Computed values

r²SCAN run on amorphous InGaZnO4 of low density (5.53 g/cm³), O atom (bonded to 1 In, 1 Ga and 2 Zn; 2.55 Å from the defect) at an O vacancy (charge +2; the missing O was bonded to 2 In, 1 Ga and 1 Zn; nearest metals Zn at 2.2 Å, In at 2.5 Å, In at 2.6 Å, Ga at 3.0 Å and Ga at 3.3 Å) (remark: such values missed their lab check; a learned potential made the glass; includes a lasting rearrangement of the glass) finished: quadrupole coupling C_Q of ¹⁷O = -3.36 MHz, field-gradient asymmetry η = 0.73
HSE06 on r2SCAN geometries run on amorphous In-Ga-Zn-O (In:Ga:Zn = 2:2:1), O atom (bonded to 1 In and 2 Ga at 1.80 to 2.15 Å), non-defective cell, melt-quench realization 5 (remark: such values missed their lab check; a learned potential made the glass) finished: quadrupole coupling C_Q of ¹⁷O = 5.46 MHz